{"compound": "CuInO3(11-20) slab", "space_group": "R3m", "system": "thickness t = 10.2 Å", "method": "GGA-PBEsol", "remark": "doubtful: the cells may differ in a second way, such as a distortion that only some of them made, so their differences needn't come from the stated change", "surface energy [J/m²]": 0.73}
{"compound": "La10N2O4Se7S", "space_group": "Cm", "method": "SevenNet-0 (machine-learned potential)", "formation energy from the elements [eV atom⁻¹]": -2.47}
{"compound": "CdZn3Se3Te", "space_group": "R3m", "method": "Stillinger-Weber (force field)", "K0 [GPa]": 65}
{"compound": "Sc2HfIn", "space_group": "P4/mmm", "system": "(110) surface, 4.6 Å film", "method": "GGA-PBEsol", "average DOS within approximately ±0.2 eV of the Fermi level [states/eV per atom]": 0.988}
{"compound": "Hf4MoGe3", "space_group": "I4/mcm", "method": "r²SCAN", "lattice parameter a [angstrom]": 10.42, "unit-cell parameter c [angstrom]": 5.272, "crystal density [g/cm^3]": 11.93, "average nearest-neighbor distance ⟨dNN⟩ [angstrom]": 2.710, "minimum nearest-neighbour distance [angstrom]": 2.636}
{"compound": "La3Ti4O12", "space_group": "Amm2", "system": "neutral titanium on the lanthanum site (site 2 of 3), periodic cell with 38 atoms", "method": "SOGGA", "average DOS within approximately ±0.4 eV of the Fermi level [states/eV per atom]": 0.346}
{"compound": "Hf3PtS8", "system": "neutral sulfur-site vacancy (site 1 of 4) in a sheet, periodic cell with 36 atoms", "method": "GGA-PBEsol", "E_vac − E_VBM [eV]": 6.07}
{"compound": "Zr4CoGa", "space_group": "P4/mcc", "method": "HSE", "average DOS within approximately ±0.4 eV of the Fermi level [states/eV per atom]": 0.971}
{"compound": "Ta3Mo2", "space_group": "I4/mmm", "system": "(110) surface, 9.1 Å film", "method": "PET-MAD-S 1.6 (machine-learned potential)", "surface energy [J/m²]": 2.88}
{"compound": "Sc3Ru2Pt(101) slab", "space_group": "P4/mmm", "system": "thickness t = 12.2 Å", "method": "MACE-MPA-0 (machine-learned potential)", "surface energy [J/m²]": 2.03}
{"compound": "MnRu2As(110) slab", "space_group": "Fm-3m", "system": "thickness t = 6.3 Å", "method": "GGA-PBEsol", "net spin moment [μ_B/atom]": 0.79}
{"compound": "Ca2Cr3O8(110) slab", "space_group": "C2/m", "system": "thickness t = 5.1 Å", "method": "GGA-PBEsol", "net spin moment [μ_B/atom]": 0.46}
{"compound": "Nb5Pd2(100) slab", "space_group": "I4/mmm", "system": "thickness t = 4.9 Å", "method": "GGA-PBEsol", "surface energy [J/m²]": 2.51}
{"compound": "Cu3Sn", "space_group": "P63/mmc", "method": "PET-OMat-S (machine-learned potential)", "formation energy from the elements [eV atom⁻¹]": -0.01, "expt.": "Cu3Sn (ε): formation enthalpy -31 kJ/mol (298 K)"}
{"compound": "CoPt2Ni", "space_group": "Pmm2", "system": "(110) surface, 8.6 Å film", "method": "r²SCAN", "surface energy [J/m²]": 1.77}
{"compound": "Ru3Ir", "space_group": "P-6m2", "system": "(11-20) surface, 5.4 Å film", "method": "GGA-PBEsol", "average DOS within approximately ±0.2 eV of the Fermi level [states/eV per atom]": 1.455}